| formula | symmetry | method | average plasma frequency [eV] |
|---|---|---|---|
| Ba3SnN | Pnma | r2SCAN+rVV10, from the Fermi surface | 2.10 |
| MoRh2B2 | P31 | r2SCAN, from the Fermi surface | 1.57 |